First-principles data

Formula, Space group, Case, Functional, Remark, Result
ScB₃N₄, #44, on the lattice of AlB3N4, r²SCAN+D3(BJ), -, D(E) averaged from about 0.2 eV below to about 0.2 eV above E_F 0.111 states/eV per atom
SiSn, #8, "+2% biaxial strain in the (010) plane, other dimensions held", DFT-PBE, -, D(E) averaged from about 0.2 eV below to about 0.2 eV above E_F 0.068 states/eV per atom; total energy per atom referenced to zero strain 8.703 meV/atom; average in-plane stress (tensile positive) 2.337 GPa
MgHfNb2, Pmm2, at 8 GPa, DFT (LDA), -, D(E) averaged from about 0.2 eV below to about 0.2 eV above E_F 1.031 states/eV per atom
tantalum(IV) carbide (TaC), #194, -, DFT-PBEsol, -, D(E) averaged from about 0.2 eV below to about 0.2 eV above E_F 0.413 states/eV per atom; ⟨v_F⟩ 6.403 10⁵ m/s
TiNbN₂, #123, +1% uniaxial strain along [110], rev-vdW-DF2, -, D(E) averaged from about 0.2 eV below to about 0.2 eV above E_F 0.467 states/eV per atom; ⟨v_F⟩ 7.799 10⁵ m/s; total energy per atom referenced to zero strain 1.900 meV/atom; longitudinal stress in uniaxial tension (+) or compression (−) 5.960 GPa
ScIn₂P₂Sb, #187, -, DFT (LDA), -, D(E) averaged from about 0.2 eV below to about 0.2 eV above E_F 0.400 states/eV per atom
TiMoN₂, #194, at 16 GPa, WC, -, D(E) averaged from about 0.2 eV below to about 0.2 eV above E_F 0.579 states/eV per atom
Fe4Co3Ni, P4/mmm, -, AM05, -, D(E) averaged from about 0.2 eV below to about 0.2 eV above E_F 1.012 states/eV per atom; spin polarisation in the vicinity of the Fermi level -70.91 %; largest single-site spin moment (m_max) 2.695 μ_B
full-Heusler LiPd₂Ge, -, -, DFT-r2SCAN, -, D(E) averaged from about 0.2 eV below to about 0.2 eV above E_F 0.415 states/eV per atom; ⟨v_F⟩ 7.699 10⁵ m/s
C54 TiSi2, Fddd, at 16 GPa, DFT-r2SCAN, -, D(E) averaged from about 0.2 eV below to about 0.2 eV above E_F 0.317 states/eV per atom
VPtTe₄, #10, -, DFT-PBEsol, -, D(E) averaged from about 0.2 eV below to about 0.2 eV above E_F 0.597 states/eV per atom; spin polarisation in the vicinity of the Fermi level 47.66 %; largest single-site spin moment (m_max) 1.500 μ_B
Cr₂CN, #187, -1.5% uniaxial strain along [0001], RPBE, -, D(E) averaged from about 0.2 eV below to about 0.2 eV above E_F 0.480 states/eV per atom
MoSbBr, #187, at 1 GPa, DFT (LDA), -, D(E) averaged from about 0.2 eV below to about 0.2 eV above E_F 1.026 states/eV per atom
FeCr₂Se₄, #12, "+3% biaxial strain in the (010) plane, other dimensions held", DFT-r2SCAN, -, D(E) averaged from about 0.2 eV below to about 0.2 eV above E_F 0.892 states/eV per atom; total energy per atom referenced to zero strain 19.90 meV/atom; average in-plane stress (tensile positive) 6.044 GPa
CoSi, P63/mmc, started as NiAs type, DFT-PBEsol, -, D(E) averaged from about 0.2 eV below to about 0.2 eV above E_F 0.489 states/eV per atom; ⟨v_F⟩ 5.429 10⁵ m/s; modulus of rigidity (Hill average) 46.88 GPa; E_Hill 130.4 GPa; structural energy difference relative to the P213 form 279.9 meV/atom
Li₂MnCoAs₂, #115, +1.2% biaxial strain in the (001) plane, DFT-PBE, doubtful, D(E) averaged from about 0.2 eV below to about 0.2 eV above E_F 0.555 states/eV per atom; spin polarisation in the vicinity of the Fermi level 0.70 %; largest single-site spin moment (m_max) 2.487 μ_B; total energy per atom referenced to zero strain 1.439 meV/atom; average in-plane stress (tensile positive) 1.341 GPa
Ga₂PSb, #123, on the lattice of In2PSb, MS2, -, D(E) averaged from about 0.2 eV below to about 0.2 eV above E_F 0.674 states/eV per atom; ⟨v_F⟩ 7.056 10⁵ m/s
MnP-type FeAs, Pnma, -, DFT (LDA), doubtful, D(E) averaged from about 0.2 eV below to about 0.2 eV above E_F 0.502 states/eV per atom
carborundum (SiC), #8, -0.8% uniaxial strain along [010], DFT-PBE, -, D(E) averaged from about 0.2 eV below to about 0.2 eV above E_F 0.205 states/eV per atom; total energy per atom referenced to zero strain 0.564 meV/atom; longitudinal stress in uniaxial tension (+) or compression (−) -2.078 GPa
Ag₃In₃SnSb, #25, "+2.4% uniaxial strain along [010], other dimensions held", DFT-r2SCAN, -, D(E) averaged from about 0.2 eV below to about 0.2 eV above E_F 0.359 states/eV per atom
Zr₂CN, #123, +1.5% uniaxial strain along [001], DFT-PBEsol, -, D(E) averaged from about 0.2 eV below to about 0.2 eV above E_F 0.254 states/eV per atom; ⟨v_F⟩ 7.939 10⁵ m/s; total energy per atom referenced to zero strain 3.955 meV/atom; longitudinal stress in uniaxial tension (+) or compression (−) 6.962 GPa
GdYN₂, #123, -, DFT-PBEsol, -, D(E) averaged from about 0.2 eV below to about 0.2 eV above E_F 0.039 states/eV per atom; spin polarisation in the vicinity of the Fermi level 62.19 %; largest single-site spin moment (m_max) 6.786 μ_B
WBiBr, P-6m2, -, PBE+D3(BJ), -, D(E) averaged from about 0.2 eV below to about 0.2 eV above E_F 0.806 states/eV per atom
HfSnSe₄, -, "ultrathin sheet, -1% uniaxial strain along a shortest lattice vector", optB86b-vdW, -, D(E) averaged from about 0.2 eV below to about 0.2 eV above E_F 0.195 states/eV per atom